Simulation summary

Co2RhIr (Pmm2) | PBE | density 13.54 g/cm³ | mean distance to the nearest neighbour 2.577 Å | lattice constant a 2.667 Å | lattice constant b 4.203 Å | lattice constant c 4.518 Å | mean distance from Co to its 12 nearest neighbours 2.612 Å
ordered Cs0.5Li0.5Cl (P4/nmm) | PBEsol | density 3.190 g/cm³ | mean distance to the nearest neighbour 2.658 Å | lattice constant a 4.842 Å | lattice constant c 9.361 Å | mean distance from Li to its 5 nearest neighbours 2.496 Å
CsSrBrCl2 (P4mm) | PBEsol | density 3.274 g/cm³ | mean distance to the nearest neighbour 3.001 Å | lattice constant a 5.600 Å | lattice constant c 6.007 Å | mean distance from Cl to its 2 nearest neighbours 2.811 Å | mean distance from Br to its 2 nearest neighbours 3.003 Å
ordered YSc1.5In0.5AlN4 (Pm) | PBEsol | density 5.396 g/cm³ | mean distance to the nearest neighbour 2.215 Å | lattice constant a 5.533 Å | lattice constant b 3.200 Å | lattice constant c 10.47 Å | β of the conventional cell 99.95 °
ordered W0.5Mo0.5Se0.25S0.25Te1.5 (Cm) | rev-vdW-DF2 | density 8.304 g/cm³ | mean distance to the nearest neighbour 2.637 Å | lattice constant a 28.36 Å | lattice constant b 3.460 Å | lattice constant c 5.986 Å | β of the conventional cell 102.1 °
SnSiO4 (C2) | PBE | density 3.028 g/cm³ | mean distance to the nearest neighbour 1.713 Å | lattice constant a 7.331 Å | lattice constant b 8.458 Å | lattice constant c 7.608 Å | β of the conventional cell 101.4 °
ordered Na0.5Li0.5BaPdH3 (P-3m1) | PBE | density 4.604 g/cm³ | mean distance to the nearest neighbour 2.049 Å | lattice constant a 5.978 Å | lattice constant c 6.101 Å | mean distance from Na to its 6 nearest neighbours 2.365 Å | mean distance from Li to its 6 nearest neighbours 2.206 Å
ordered Al0.75In0.25N (P-43m) | PBEsol | density 4.512 g/cm³ | mean distance to the nearest neighbour 1.939 Å | lattice constant a 4.525 Å | mean distance from Al to its 4 nearest neighbours 1.914 Å | mean distance from In to its 4 nearest neighbours 2.110 Å
Ta5NbC3 (Cm) | PBE | density 13.66 g/cm³ | mean distance to the nearest neighbour 2.185 Å | lattice constant a 5.420 Å | lattice constant b 9.395 Å | lattice constant c 4.937 Å | β of the conventional cell 90.13 °
NbMoW2S3Se5 (Pm) | PBE+D3(BJ) | density 7.550 g/cm³ | mean distance to the nearest neighbour 2.463 Å | lattice constant a 5.662 Å | lattice constant b 3.269 Å | lattice constant c 12.45 Å | β of the conventional cell 90.53 °
ordered NaBr0.75Cl0.25 (Pm-3m) | PBEsol | density 3.054 g/cm³ | mean distance to the nearest neighbour 2.922 Å | lattice constant a 5.844 Å | mean distance from Cl to its 6 nearest neighbours 2.922 Å | mean distance from Br to its 6 nearest neighbours 2.922 Å
ordered Mg0.5Zn2.5Al2N4 (C2) | r2SCAN | density 4.185 g/cm³ | mean distance to the nearest neighbour 1.914 Å | lattice constant a 13.09 Å | lattice constant b 6.466 Å | lattice constant c 5.393 Å | β of the conventional cell 96.82 °
Na3Ag5Se4 (P-43m) | r2SCAN | density 5.676 g/cm³ | mean distance to the nearest neighbour 2.796 Å | lattice constant a 6.466 Å | mean distance from Na to its 4 nearest neighbours 2.804 Å | mean distance from Ag to its 4 nearest neighbours 2.797 Å
NbMo2S6 (Cm) | PBE+D3(BJ) | density 5.084 g/cm³ | mean distance to the nearest neighbour 2.407 Å | lattice constant a 5.561 Å | lattice constant b 9.632 Å | lattice constant c 6.107 Å | β of the conventional cell 107.6 °
SbI3F8 (P-1) | PBE+D3(BJ) | density 4.046 g/cm³ | mean distance to the nearest neighbour 2.014 Å | lattice constant a 5.913 Å | lattice constant b 6.373 Å | lattice constant c 7.264 Å | mean distance from F to its nearest neighbour 1.930 Å
Fe2Pt2NiPd (P1) | PBE | density 13.35 g/cm³ | mean distance to the nearest neighbour 2.598 Å | lattice constant a 5.374 Å | lattice constant b 5.378 Å | lattice constant c 7.049 Å | mean distance from Ni to its 12 nearest neighbours 2.691 Å
LaZnO2 (P4/mmm) | r2SCAN | density 7.069 g/cm³ | mean distance to the nearest neighbour 2.175 Å | mean distance from Zn to its 4 nearest neighbours 2.021 Å | mean distance from La to its 4 nearest neighbours 2.640 Å
Ru3TiAl2 (P-3m1) | PBEsol | density 8.308 g/cm³ | mean distance to the nearest neighbour 2.576 Å | lattice constant a 4.257 Å | lattice constant c 5.158 Å | mean distance from Al to its 8 nearest neighbours 2.593 Å | mean distance from Ti to its 8 nearest neighbours 2.608 Å
ordered Zn0.5Cd0.5S0.5Se0.5 (I212121) | PBE | density 4.867 g/cm³ | mean distance to the nearest neighbour 2.455 Å | lattice constant a 5.840 Å | lattice constant b 5.851 Å | lattice constant c 11.53 Å | mean distance from Cd to its 4 nearest neighbours 2.622 Å
Si6Sn3Ge2C (P3) | PBEsol | density 4.410 g/cm³ | mean distance to the nearest neighbour 2.249 Å | lattice constant a 6.763 Å | lattice constant c 6.483 Å | mean distance from Ge to its 4 nearest neighbours 2.473 Å | mean distance from C to its 4 nearest neighbours 2.014 Å
Si5C3SnGe (Cm) | r2SCAN | density 4.106 g/cm³ | mean distance to the nearest neighbour 1.990 Å | lattice constant a 12.73 Å | lattice constant b 3.187 Å | lattice constant c 9.112 Å | β of the conventional cell 126.4 °
ZnCdHfGeO6 (R3) | PBE | density 7.657 g/cm³ | mean distance to the nearest neighbour 1.985 Å | lattice constant a 5.343 Å | lattice constant c 13.81 Å | mean distance from Zn to its 3 nearest neighbours 2.064 Å | mean distance from Cd to its 3 nearest neighbours 2.192 Å
ordered K0.5Rb1.5NiO2 (Amm2) | PBE | density 3.437 g/cm³ | mean distance to the nearest neighbour 2.166 Å | lattice constant a 5.934 Å | lattice constant b 5.940 Å | lattice constant c 13.07 Å | mean distance from Rb to its 5 nearest neighbours 2.961 Å
Ge2SnSiO8 (Pm) | PBEsol | density 6.001 g/cm³ | mean distance to the nearest neighbour 1.866 Å | lattice constant a 4.440 Å | lattice constant b 2.923 Å | lattice constant c 8.957 Å | β of the conventional cell 90.63 °